Simulation summary

YPSe3S (P-1, triclinic) by r2SCAN + SOC -> r2SCAN band gap with spin-orbit coupling 1.57 eV
RaAg2SnS4 (I222, orthorhombic) by r2SCAN+rVV10 shifted to the HSE06 gap -> theoretical offset of the absorption onset above the band gap 1.45 eV, lowest photon energy with direct absorption coefficient α_dir ≥ 10 μm⁻¹ 3.31 eV, absorption coefficient at 589 nm from direct transitions 0.086 per μm, ideal solar cell efficiency η (thickness L = 0.5 μm, direct absorption) 4.6 %
Ti3Ru2 (P4/mmm, tetragonal) by r2SCAN meta-GGA -> volume-normalized absorption cross section of a small nanosphere in water (400–700 nm) 7.7 μm²/μm³, volume-normalized absorption cross section of a small nanosphere in water (700–1350 nm) 4.0 μm²/μm³
Mn3FeSi4 (R3, rhombohedral) by r2SCAN meta-GGA -> principal EFG component Vzz at the Mn site -1.34 ×10²¹ V/m², ηQ(Mn) 0.31, absolute value of eQV_zz/h at the manganese nucleus 10.7 MHz, maximum manganese nuclear quadrupole resonance (NQR) frequency 3.15 MHz, principal EFG component Vzz at the Fe site -1.90 ×10²¹ V/m², ηQ(Fe) 0.00
RbNa2Pa2O7 (I4/mmm, tetragonal) by r2SCAN meta-GGA -> V/N 15.9 Å3/atom
La2SnN (Cccm, orthorhombic) by r2SCAN+rVV10 -> elastic constant C44 18.0 GPa, elastic constant C55 8.8 GPa, elastic constant C66 25.6 GPa
Cs2CaCdBi2 (P-4m2) by r2SCAN+rVV10 -> average Cs Bader charge 0.67 e, average Ca Bader charge 1.36 e, average Cd Bader charge 0.05 e, average Bi Bader charge -1.38 e
EuAuIn2 (Cmcm, orthorhombic) by r2SCAN meta-GGA -> elastic constant C44 31.7 GPa, elastic constant C55 53.2 GPa, elastic constant C66 24.3 GPa